Simulation summary

Q: What does RPA, on RPBE's structures give for the (0001) surface plane of Ga<sub>6</sub>Ni<sub>4</sub>Nd (P-6m2)?
A: The RPA adsorption energy of CO is -1.50 eV.